amorphous SiO2 with 4.1 OH per nm², C atom (in a molecule with no bond to the surface; bonded to 2 H, C and S) of intact adsorbed HexSH, coverage 0.69 per nm² | r2SCAN ΔSCF on r2SCAN+rVV10 geometries (remark: its lab check passed, but had no case like this; one small patch, and a learned potential made the glass; the surface is metastable, as it has a lower form) | EB(C 1s) (adsorbate-free surface E_vac = 0, calibrated to one experimental line) 291.08 eV